Simulation summary

compound; case; theory; remark; result
slab model of the tetragonal ZrO2 (101) surface (P42/nmc, free-standing, 5 cation layers); indexed on a 3.6 × 3.6 × 5.2 Å cell, with 3 H2O taken up on each face per 45 Å² cell; r²SCAN+rVV10; "not checked against measurements; sensitive to the arrangement of H; the k-mesh can miss a band edge"; EA (bulk band edge, mean of both faces) 1.90 eV
a free-standing (111) film of 5 cation layers cut from polar orthorhombic (Pca21) Hf0.5Zr0.5O2; polar axis c, Hf and Zr in alternate planes, at -1.5% biaxial strain, with 1 × (OH⁻ added on the positive face and H⁺ added on the negative face) per 44 Å² cell; r²SCAN+rVV10; "not checked against measurements; sensitive to the arrangement of H; the k-mesh can miss a band edge"; "E_vac − E_CBM(bulk) at the positive polar face 2.35 eV; E_vac − E_CBM(bulk) at the negative polar face 1.95 eV"
a free-standing (100) film of 8 cation layers cut from cubic (Fm-3m) HfO2; bare, held to its symmetry; r²SCAN+rVV10; "not checked against measurements; keeps its phase only while its symmetry is held; the k-mesh can miss a band edge"; EA (bulk band edge, mean of both faces) 3.87 eV
a free-standing (110) film of 8 cation layers cut from cubic (fluorite, Fm-3m) CeO2; with 1 × (O replaced by 2 Cl) on each face per 42 Å² cell; r²SCAN+rVV10; "not checked against measurements; the k-mesh can miss a band edge"; EA (bulk band edge, mean of both faces) 6.47 eV
isolated slab of 3 cation layers cleaved from bulk brookite TiO2 parallel to (001); indexed on a 9.2 × 5.4 × 5.1 Å cell, bare; r²SCAN+rVV10; "not checked against measurements; it may have no barrier to the lower form; only metastable; the k-mesh can miss a band edge"; EA (bulk band edge, mean of both faces) 4.73 eV
unsupported slab model of β-Ga2O3(-201) built from 6 cation layers of the C2/m crystal; indexed on a 12.2 × 3.0 × 5.8 Å cell, 2×1 cell, with 6 H2O taken up on each face per 45 Å² cell; r²SCAN+rVV10; "not checked against measurements; some molecules are loosely bound and turn easily; sensitive to the arrangement of H; the k-mesh can miss a band edge"; EA (bulk band edge, mean of both faces) 4.11 eV
unsupported 6-cation-layer slab model of the rutile (P42/mnm) SnO2 (101) surface; with 3 HF taken up on each face per 27 Å² cell; one-shot HSE06 on r²SCAN+rVV10 orbitals and geometries; "not checked against measurements; some molecules are loosely bound and turn easily; sensitive to the arrangement of H; a one-shot gap may be too wide; the k-mesh can miss a band edge"; "electron affinity averaged over both surfaces 6.49 eV; calculated electronic band gap (counting any surface states) 3.31 eV"